First-principles data

Crystal, Symmetry, System, Theory, Remark, Result
the aqueous cleavage of the Si-Si bond of Si(OH)3-SiH2F (a cluster model of silicon) by water, -, "3 further explicit waters, in pure water, associative path", LC-ωPBE-D3(BJ)/SMD//B3LYP-D4, this method missed its lab check, activation free energy at 25 °C (largest rise from the reactants or any earlier minimum) 112.8 kJ/mol; log10(k_Eyring/s⁻¹) per bond at 25 °C in pure water -7.0
Mn on Al sites at the coincidence-matched interface of N-terminated wurtzite AlN(0001̄) with NiAl(110), -, "one solute atom per 0.93 nm², with AlN strained 3.7% and -2.7% to fit a 8:11 surface-cell match at 12.4° rotation", GGA-PBEsol, "the same calculation in r2SCAN missed its lab check; an idealized interface, with no sites tried inside the AlN; the conductor would break within itself first", "Rice-Wang strengthening energy per solute atom (positive = strengthening, negative = embrittling), solute remaining on the NiAl surface 0.08 eV"
α-Al2O3, R-3c, "C on O's site next to interstitial H, net spin 1 μB at charge -2 and 0 μB at charge -3", DD-r²SCAN, "one charge is never the lowest (negative U); the pair isn't bound at some charges; the carrier changes its orbital on the way; from an extrapolated curve; such barriers missed their lab check, and real ones can be far lower", classical barrier for hole capture at charge state -3 (configuration-coordinate diagram) 1.53 eV
"Br-doped ZnSe (F-43m, 6.9×10²⁰ cm⁻³, 3.12% of Se sites substituted)", -, "periodic dopants in charge state q = 0, undoped lattice parameters from r2SCAN, w/o SOC", LAK on r²SCAN geometries, not checked against measurements, "ratio of doped to pristine band group velocity at the Fermi level, with supercell folding corrected for 0.98; unfolded spectral weight at the Fermi level 95 %; Br character of the band at the Fermi surface 2.3 %; percentage contribution of the replaced atom to the undoped band at the Fermi level 1.7 %"
"interstitial O near the SiO₂/Si₀.₇₅Ge₀.₂₅(001) interface, with Si₀.₇₅Ge₀.₂₅ strained to match Si", -, "depth 0.1 Å in Si₀.₇₅Ge₀.₂₅ (interface 1), 2-fold Si coordination for q = 0, 2-fold for q = -2", HSE, one site in one model; shallow levels aren't counted, equilibrium defect charge state across the full band gap of Si₀.₇₅Ge₀.₂₅ 0.00 e
amorphous SiO₂ at a free-OH density of 1.4 nm⁻², -, "reaction Si(OCH3)* + CH3OH(g) → Si(OCH3)2* + H* (on O) at a top Si atom (originally bonded to 4 O), 1.45 nm² surface cell", HSE06-D3(BJ)//r²SCAN+rVV10, "not checked against measurements; a state may be metastable; another Si also takes a fifth neighbour, which the equation doesn't show; one patch of a glass that a learned potential made; the site is in a strained three-membered ring; the surface is metastable, as it has a lower form", ΔE_uptake of the ligand -1.02 eV
bare (101̄0) face of AlN, -, "surface N atom (bonded to 3 Al, and to C of the adsorbate; 0.1 Å below the adsorbate-free surface's top heavy atom) beside intact adsorbed CoCp(CO)2, surface concentration Γ = 1.08 nm⁻²", r²SCAN+rVV10, -, d_min(N–Al) 1.91 Å; longest N–Al bond length 1.94 Å; r(N_surf–C_ads) 1.37 Å
SiHCl₃(ads) → SiCl₃(ads) + H(ads) on the Cu(111) surface, -, -, RPBE//rev-vdW-DF2, -, transition-state energy relative to the gas-phase reactant 0.84 eV
amorphous phase of In-Ga-Zn-O with 10:1:1 cation stoichiometry, -, "O atom (bonded to 2 In and 1 Ga at 1.84 to 2.15 Å), non-defective cell, melt-quench realization 7", LAK on r²SCAN geometries, such values missed their lab check; a learned potential made the glass, ¹⁷O quadrupolar coupling constant C_Q 4.66 MHz
lone C adatom on W-terminated WC(0001) with nothing else adsorbed, -, -, rev-vdW-DF2, not checked against measurements, adsorption energy referenced to the isolated gas-phase atom (negative if bound) -7.400 eV
amorphous tin zinc oxide (Sn:Zn = 1:2 in atomic ratio) with interstitial hydrogen, -, "N = 154 atoms, sample 2", r²SCAN + transition-state theory, a learned potential made the glass; not checked against measurements, isotope ratio of diffusion coefficients DH/DD at T = 100 °C 2.0; isotope ratio of diffusion coefficients DH/DD at T = 200 °C 1.9; isotope ratio of diffusion coefficients DH/DD at T = 300 °C 1.7; isotope ratio of diffusion coefficients DH/DD at T = 400 °C 1.5
Si, -, "S–Sb defect pair (SSi–SbSi), charge 0, spin 1/2, about C3v symmetry, nucleus: Si with 4 Si at 2.35 to 2.37 Å, 3.75 Å from the atom with the most spin, mean of 6 alike", DD-PBE0 on HSE06 geometries, the cell is far too small for this state; the isotropic part lacks core polarization, ²⁹Si isotropic hf coupling (Axx + Ayy + Azz)/3 -15.2 MHz; anisotropic ²⁹Si hyperfine constant b (A∥ = a + 2b) -0.70 MHz
bare (110) face of GaAs, -, "C atom (bonded to 3 H and N; one of 10 alike) of intact adsorbed Ta(NMe2)5, surface concentration Γ = 0.74 nm⁻²", HSE06 ΔSCF on r²SCAN+rVV10 geometries, "its lab check passed, but had no case like this", binding energy Eb of the carbon 1s level with respect to the vacuum level of the surface without adsorbates (calibrated to one measured line) 290.35 eV
OsSi, Pm-3m, "free-standing 2.91 nm thick (110) film, 14 atomic layers, 300 K, current along [001]", PBEsol on rescaled r²SCAN geometries, not checked against measurements, Sharvin conductance per unit width 20.6 G₀/nm; ballistic conductance normalised to cross-sectional area 0.549 ×10¹⁵ S/m²; ballistic conductance per unit area normalised by its bulk value 1.23; conductivity relative to bulk at the same constant relaxation time 0.870
a-GaZnO (Ga:Zn = 1:2), -, "Ga atom (neighbours O at 1.84, 1.87, 1.88 and 1.88 Å; nearest metal Zn at 2.87 Å; 2.49 Å from the defect) at interstitial H (charge +1; as a hydroxyl; nearest metals Zn at 2.3 Å, Zn at 2.4 Å, Ga at 2.5 Å, Zn at 2.8 Å and Zn at 3.0 Å)", r²SCAN, "not checked against measurements; a learned potential made the glass; without the cell's charged background, about 0.2 eV higher per unit of positive charge; with the core hole its sign may differ", "initial-state Ga 1s binding energy relative to the average for gallium in the defect-free film 0.35 eV; initial-state contribution to the Ga 1s binding energy shift, referenced to the same atom with no defect present -0.14 eV"
one boron atom introduced into the amorphous TaN structure, -, "in one cell, at the highest saddle of the easiest endless path, with nearby atoms N 2.02, N 2.09, Ta 2.14, Ta 2.20, Ta 2.21, Ta 2.36, Ta 2.43 Å away, without zero-point energy", r²SCAN, "not checked against measurements; a most stable site has a host atom moved to another place, and a lower one may have been missed; for H in metallic glasses such barriers are mostly above the measured ones; a learned potential made the glass", activation energy for diffusion 2.90 eV